Computed values

Q: What does BLYP+D3 give for Zn₃In₃As₂PTe₃ (#8) (remark: doubtful: it includes the strain energy of another functional's geometry)?
A: The energy of mixing ΔE_mix (reference states: ZnInAsTe and ZnInPTe, both in space group R3m) is -0.476 meV atom⁻¹.